Calculated properties

[EV93] CsKCdSn (Amm2): computed maximum gap around the Fermi energy = 0.327 eV, computed energy gap between occupied and unoccupied states = 0.327 eV